Computed values

According to r2SCAN, Cu3Pt6Ti7N3 (Pm-3m) has a bulk modulus of 225 GPa. At the r2SCAN level, a TaTi2O3(21-30) slab (P-62m) shows a surface energy per unit area of 1.39 J/m2. According to HSE06, NbLi2NaSi4O12 (P2/c) has a theoretical energy gap of 4.19 eV. At the r2SCAN level, Mo5W2TaGe4Si12 (P4/mmm) shows a ΔEf of -0.32 eV per atom. According to r²SCAN+rVV10, an InPb5Cs6Br18(012) slab (P1) has a surface energy per unit area of 0.23 J/m2. At the r²SCAN+rVV10 level, ordered Mg0.5Zn0.5GaAlTeSe3 (P3m1) shows a ΔEf of -0.80 eV per atom. At the r2SCAN level, SnAlCuS4 (I-4) shows a theoretical lowest direct bandgap of 1.47 eV. According to r2SCAN, ZrN (P63/mmc) has a ΔEf of -1.96 eV per atom. Experiment gives ZrN (Fm-3m) a formation enthalpy of -355.28 kJ/mol (298 K).